DFT results

Rh3LaSb2 (C2/m); r2SCAN; nearest neighbours (Rh–Sb) 2.54 Å; nearest neighbours (La–Sb) 3.22 Å
PdCoAs6 (C2/m); r2SCAN; nearest neighbours (Co–As) 2.34 Å; nearest neighbours (Pd–As) 2.47 Å
Zn2Ni4Ca3 (C2/m); r2SCAN; nearest neighbours (Ni–Zn) 2.39 Å; nearest neighbours (Ca–Ni) 2.75 Å
GaSr2Si (Amm2); r2SCAN; nearest neighbours (Ga–Si) 2.58 Å; nearest neighbours (Sr–Si) 3.29 Å; nearest neighbours (Sr–Ga) 3.30 Å
C13H10CrO5S (P-1); r2SCAN+rVV10; nearest neighbours (H–C) 1.08 Å; nearest neighbours (C–O) 1.15 Å; nearest neighbours (C–C) 1.38 Å; nearest neighbours (C–S) 1.76 Å; nearest neighbours (Cr–C) 1.82 Å
GaAg3Pd4 (I4/mmm); r2SCAN; nearest neighbours (Pd–Ag) 2.67 Å; nearest neighbours (Pd–Ga) 2.67 Å
BaIn (I4/mmm); r2SCAN; nearest neighbours (In–In) 3.11 Å; nearest neighbours (Ba–Ba) 3.53 Å; nearest neighbours (Ba–In) 3.65 Å
Ti2ZrN (Cmmm); r2SCAN; nearest neighbours (Ti–N) 2.05 Å; nearest neighbours (Zr–N) 2.33 Å
AgK2PS4 (P-1); r2SCAN+rVV10; nearest neighbours (P–S) 2.03 Å; nearest neighbours (Ag–S) 2.46 Å; nearest neighbours (K–S) 3.11 Å
BiSn4In15 (P4/mmm); r2SCAN; nearest neighbours (In–Sn) 3.27 Å; nearest neighbours (In–In) 3.28 Å; nearest neighbours (In–Bi) 3.36 Å
PtRb3P2 (C2/c); r2SCAN+rVV10; nearest neighbours (P–P) 2.19 Å; nearest neighbours (Pt–P) 2.27 Å; nearest neighbours (Rb–P) 3.31 Å
EuCuScS3 (Cmcm); r2SCAN; nearest neighbours (Cu–S) 2.29 Å; nearest neighbours (Sc–S) 2.61 Å; nearest neighbours (Eu–S) 2.91 Å
TaAgS3 (P2_1/m); r2SCAN+rVV10; nearest neighbours (Ag–S) 2.44 Å; nearest neighbours (Ta–S) 2.45 Å
MoTa3S8 (Cm); r2SCAN+rVV10; nearest neighbours (Mo–S) 2.43 Å; nearest neighbours (Ta–S) 2.45 Å
GaCoLaN (P4/nmm); r2SCAN; nearest neighbours (Co–N) 1.75 Å; nearest neighbours (Co–Ga) 2.40 Å; nearest neighbours (La–N) 2.41 Å
MgCuO2 (Cmmm); r2SCAN; nearest neighbours (Cu–O) 1.85 Å; nearest neighbours (Mg–O) 2.01 Å
NiFe4Zr (F-43m); r2SCAN; nearest neighbours (Fe–Fe) 2.41 Å; nearest neighbours (Fe–Ni) 2.83 Å; nearest neighbours (Zr–Fe) 2.83 Å
NbSc2C2 (C2/c); r2SCAN; nearest neighbours (Nb–C) 2.08 Å; nearest neighbours (Sc–C) 2.32 Å
Ru3W (I4/mmm); r2SCAN; nearest neighbours (Ru–Ru) 2.71 Å; nearest neighbours (W–Ru) 2.71 Å
URbCs2S4 (P2/m); r2SCAN+rVV10; nearest neighbours (U–S) 2.52 Å; nearest neighbours (Rb–S) 3.20 Å; nearest neighbours (Cs–S) 3.34 Å
InAu4Pd4 (I4/mmm); r2SCAN; nearest neighbours (Pd–In) 2.82 Å; nearest neighbours (Pd–Au) 2.83 Å
AcCe2LaN4 (P2/m); r2SCAN; nearest neighbours (Ce–N) 2.51 Å; nearest neighbours (La–N) 2.68 Å; nearest neighbours (Ac–N) 2.72 Å
ScMgCu4Al2 (P4/mmm); r2SCAN; nearest neighbours (Cu–Al) 2.64 Å; nearest neighbours (Mg–Cu) 2.64 Å; nearest neighbours (Sc–Cu) 2.66 Å
Ca3SbP (Pmma); r2SCAN+rVV10; nearest neighbours (Ca–P) 2.71 Å; nearest neighbours (Ca–Sb) 3.21 Å
CuNi8Sc3 (R3m); r2SCAN; nearest neighbours (Ni–Ni) 2.36 Å; nearest neighbours (Sc–Ni) 2.67 Å; nearest neighbours (Ni–Cu) 2.71 Å
PuNp3Tl4Te8 (R-3m); r2SCAN+rVV10; nearest neighbours (Np–Te) 3.16 Å; nearest neighbours (Pu–Te) 3.16 Å; nearest neighbours (Tl–Te) 3.45 Å
alluaudite-type NaCdIn2P3O12; r2SCAN; nearest neighbours (P–O) 1.52 Å; nearest neighbours (In–O) 2.07 Å; nearest neighbours (Cd–O) 2.29 Å; nearest neighbours (Na–O) 2.35 Å
CaMg2I6 (C2/m); r2SCAN+rVV10; nearest neighbours (Mg–I) 2.92 Å; nearest neighbours (Ca–I) 3.09 Å
Y6Sb3As2Te (C2/m); r2SCAN+rVV10; nearest neighbours (Y–As) 2.92 Å; nearest neighbours (Y–Sb) 2.99 Å; nearest neighbours (Y–Te) 3.07 Å
Ga2CuPt4Mg (R-3m); r2SCAN; nearest neighbours (Pt–Cu) 2.61 Å; nearest neighbours (Pt–Ga) 2.62 Å; nearest neighbours (Mg–Pt) 2.67 Å
C12H16Br2N2Na2O7S2 (C2); r2SCAN+rVV10; nearest neighbours (O–H) 0.97 Å; nearest neighbours (C–H) 1.08 Å; nearest neighbours (C–C) 1.39 Å; nearest neighbours (O–S) 1.45 Å; nearest neighbours (N–S) 1.59 Å; nearest neighbours (N–Br) 1.90 Å
In4PtLa (Cmcm); r2SCAN; nearest neighbours (Pt–In) 2.67 Å; nearest neighbours (In–In) 2.98 Å; nearest neighbours (La–In) 3.22 Å